First-principles data

| Compound | Symmetry | Method | Bulk modulus B [GPa] |
|---|---|---|---|
| LaScPd2 | P4/mmm | r2SCAN | 91 |
| Au10In3 | P63/m | r2SCAN | 132 |
| BaCa6Mg6 | Immm | r2SCAN | 24 |
| Th2Al7 | Pbam | r2SCAN | 90 |
| Sr5AgO6 | C2/m | r2SCAN | 90 |
| CaMnB4 | Cmmm | r2SCAN | 168 |
| Zr3TiAs2P2 | P3m1 | r2SCAN | 135 |
| Ti2Ta4Nb5 | P-1 | r2SCAN | 172 |